We ran HSE06 on a phosphorus atom occupying a silicon lattice site in Si2N2O [Cmc2_1, No. 36] (charge -2, spin 1/2, about C1 symmetry, nucleus: Si with 1 O at 1.62 Å and 3 N at 1.71 to 1.72 Å, 2.73 Å from the atom with the most spin) (remark: this charge is never the stable one) and found that its spin density integrated over the atom's Voronoi cell is 0.009 electrons, its PAW-sphere s spin population of the atom is 0.002 electrons, its p-projected spin magnetization within the atom's PAW sphere is 0.003 electrons and its d-orbital spin population in the atom's PAW sphere is 0.001 electrons.

We ran DD-PBE0 on HSE06 geometries on Se on Si's site next to a vacancy of Si in diamond cubic Si [Fd-3m] (charge +1, spin 1/2, about Cs symmetry, nucleus: Si with 3 Si at 2.36 to 2.48 Å, 3.68 Å from the atom with the most spin, mean of 2 alike) and found that its spin density integrated over the atom's Voronoi cell is 0.032 electrons.